r2SCAN predicts that trigonal LaPtCrO₆ (P3̄1c) (remark: has imaginary modes; may be too low, without LO-TO splitting) has a maximum phonon wavenumber of 684 1/cm.

r2SCAN+U predicts that monoclinic SnMoF₅ (C2/c) has a V/N of 15.2 Å3/atom.

r2SCAN gives briartite (Cu₂FeGeS₄) a per-axis rms displacement of Cu atoms from equilibrium at 0 K of 0.052 Å, a per-axis rms displacement of Fe atoms from equilibrium at 0 K of 0.048 Å, a per-axis rms displacement of Ge atoms from equilibrium at 0 K of 0.041 Å and a per-axis rms displacement of S atoms from equilibrium at 0 K of 0.050 Å.

HSE06 with spin–orbit coupling gives positive charge carriers (holes) in cubic BaSrZrSnO₆ (F4̄3m) a (PF/τ)_max (300 K) of 33 ×10¹⁰ W/(m K² s), a (PF/τ)_max (600 K) of 62 ×10¹⁰ W/(m K² s) and a (PF/τ)_max (900 K) of 76 ×10¹⁰ W/(m K² s).

r2SCAN predicts that trigonal ScMg₂Rh₃ (P3̄m1) has a dimensionless electron–phonon coupling (EPC) strength λ of 0.13, a share of the total EPC constant due to the three lowest-frequency phonon branches of 33 %, a SC transition temperature (Tc) of 0.00 K, an anisotropic Tc of 0.00 K, a phonon-enhanced Sommerfeld coefficient of 6.4 mJ/(K² mol of formula units) and a N(EF) for both spins of 0.40 per eV per atom.

r2SCAN+rVV10 and r2SCAN gives InSnAsSe (P3m1) a largest longitudinal piezoelectric stress constant of 0.09 C m⁻², a largest longitudinal piezoelectric modulus d of 6.8 pC/N, a highest piezoelectric d constant for shear deformation of 7.5 pC/N, a hydrostatic d coefficient magnitude of 1.6 pC/N, a piezoelectric voltage constant g33 maximized over crystal orientation of 61.3 mV m/N and a maximum thickness-mode electromechanical coupling coefficient k_t² of 0.3 %.

HSE06 with spin–orbit coupling predicts that electrons in HfZr3O8 (P1) has a (PF/τ)_max (300 K) of 16 ×10¹⁰ W/(m K² s), a (PF/τ)_max (600 K) of 35 ×10¹⁰ W/(m K² s) and a (PF/τ)_max (900 K) of 47 ×10¹⁰ W/(m K² s).

HSE06 with spin–orbit coupling gives rhombohedral Sb₂TeS₂ (R3m) an undoped Seebeck coefficient at 600 K in the density-of-states scattering model of -454 μV/K and an undoped Seebeck coefficient at 900 K in the density-of-states scattering model of -334 μV/K.

r2SCAN gives alpha-SrSiO3 (C2/c) a VBM shift per unit temperature at 300 K excluding lattice expansion of 0.59 meV/K, a ZPR_v at fixed lattice constants of 392 meV and a valence band edge shift at 300 K (fixed lattice) of 501 meV.

r2SCAN gives Sr2ZnWO6 (P21/c) a per-axis rms displacement of Sr atoms from equilibrium at 0 K of 0.042 Å, a per-axis rms displacement of Zn atoms from equilibrium at 0 K of 0.041 Å, a per-axis rms displacement of W atoms from equilibrium at 0 K of 0.027 Å and a per-axis rms displacement of O atoms from equilibrium at 0 K of 0.060 Å.

r2SCAN with spin–orbit coupling gives electrons in Pd5InP (P4/mmm) (remark: The undoped crystal's own electrons and holes change the coefficient by 10 μV/K or more up to 10²¹ per cm³ at 300 K, up to 10²¹ at 600 K and up to 10²¹ at 900 K, and the second set's often at heavier doping and lower temperature too. Those values hang on the overlap, and on giving electrons and holes the same relaxation time. r2SCAN can close a real gap) a S (300 K, doping 1e+18 cm⁻³) of -1 μV/K, a S (300 K, doping 1e+19 cm⁻³) of -1 μV/K, a S (300 K, doping 1e+20 cm⁻³) of -1 μV/K and a S (300 K, doping 1e+21 cm⁻³) of -2 μV/K.

r2SCAN gives monoclinic TmCuW₂O₈ (P2/c) (for T = 300 K) a frequency ω at which the normalized cumulative κL reaches 50% of 52 1/cm and a frequency ω at which the normalized cumulative κL reaches 90% of 337 1/cm.

r2SCAN with spin–orbit coupling predicts that MgB9N (R-3m) has an intrinsic conductivity normalised by the relaxation time τ at 900 K of 0.00010 ×10¹⁸ per Ω m s.

r2SCAN with spin–orbit coupling gives WMo3Te2Se6 (P3m1) (remark: The undoped crystal's own electrons and holes change the coefficient by 10 μV/K or more up to 10¹⁸ per cm³ at 600 K and up to 10²⁰ at 900 K, and the second set's often at heavier doping and lower temperature too. Those values, of which some even have their sign reversed, hang on the gap, and on giving electrons and holes the same relaxation time. r2SCAN usually makes a gap too narrow. HSE06 gives these bands a gap of 0.83 eV) an intrinsic conductivity normalised by the relaxation time τ at 300 K of 5e-05 ×10¹⁸ per Ω m s, an intrinsic conductivity normalised by the relaxation time τ at 600 K of 0.034 ×10¹⁸ per Ω m s and an intrinsic conductivity normalised by the relaxation time τ at 900 K of 0.36 ×10¹⁸ per Ω m s.

r2SCAN predicts that monoclinic Rb₂(H₃PO₄)(SeO₄) (Pc) has a per-axis rms displacement of Rb atoms from equilibrium at 0 K of 0.055 Å, a per-axis rms displacement of H atoms from equilibrium at 0 K of 0.127 Å, a per-axis rms displacement of P atoms from equilibrium at 0 K of 0.053 Å, a per-axis rms displacement of Se atoms from equilibrium at 0 K of 0.045 Å and a per-axis rms displacement of O atoms from equilibrium at 0 K of 0.073 Å.

r2SCAN predicts that monoclinic SrCO₃ (P2₁/m) has an average on-site harmonic force constant for strontium of 111 N/m, an average on-site harmonic force constant for carbon of 900 N/m and an average on-site harmonic force constant for oxygen of 382 N/m.